compound & space group & system & functional & remark & result \\
\hline
BaAuZnIn & R3m & (11-20) surface, 11.4 Å film & optPBE-vdW & doubtful & density of states within about 0.2 eV of the Fermi energy 0.545 states/eV per atom \\
La$_2$CuAl$_6$Si$_4$ & No. 166 & (10$\bar{1}$1)-oriented surface, film thickness 3.6 Å & hybrid DFT (HSE06) & - & density of states within about 0.2 eV of the Fermi energy 0.338 states/eV per atom \\
SrAl & No. 166 & (11$\bar{2}$0)-oriented surface, film thickness 4.5 Å & DFT-PBEsol & - & density of states within about 0.2 eV of the Fermi energy 1.071 states/eV per atom \\
CaNiIn$_2$ & - & slab cut parallel to the (001) plane, around 8 angstroms thick, outermost indium swapped out for cadmium & vdW-DF3-opt2 & - & density of states within about 0.2 eV of the Fermi energy 0.541 states/eV per atom \\
Ni$_7$Al$_3$ & No. 12 & (0 1 0)-oriented surface, film thickness 7.3 Å & hybrid DFT (HSE06) & - & density of states within about 0.2 eV of the Fermi energy 0.356 states/eV per atom \\
Sc2BiS & R-3m & (11-20) surface, 3.8 Å film & HLE17 & - & density of states within about 0.2 eV of the Fermi energy 0.735 states/eV per atom \\
CrB-type YGe & - & - & hybrid DFT (HSE06) & - & density of states within about 0.2 eV of the Fermi energy 0.384 states/eV per atom; Fermi-surface average of v$_F$ 6.053 10⁵ m/s \\
Ti$_4$RhAg & No. 123 & (1 1 0)-oriented surface, film thickness 6.4 Å & hybrid DFT (HSE06) & - & density of states within about 0.2 eV of the Fermi energy 0.814 states/eV per atom \\